Calculated properties

Compound; Space group; Case; Functional; Remark; Result
a-InGaZnO4; -; "O atom (bonded to 2 Ga and 2 Zn; to 1 Ga and 2 Zn without the defect; 3.53 Å from the defect) at an O vacancy (charge 0; the missing O was bonded to 2 Ga and 2 Zn; nearest metals Ga at 1.4 Å, Zn at 1.6 Å, Zn at 2.3 Å, Ga at 2.4 Å and Zn at 3.5 Å)"; DFT (r2SCAN); "such values missed their lab check; a learned potential made the glass"; "¹⁷O quadrupolar coupling constant C_Q -3.01 MHz; asymmetry parameter η of the electric field gradient tensor 0.35"
CdTe; F-43m; 90° Shockley partial, Burgers vector 1/6⟨112⟩, line along ⟨110⟩, glide plane (111), lowest core structure found, dipole array with cores 21 Å apart; DFT (r2SCAN); "the same calculation in HSE06 missed its lab check; the cell has little or no gap, so it may not be converged; bands overlap or are partly filled"; "topmost filled level over both cores, measured from the top of the bulk valence band, at a bulk gap of 1.17 eV 1.05 eV; LUMO energy above the bulk valence-band edge, both cores considered, with a bulk bandgap of 1.17 eV 1.05 eV"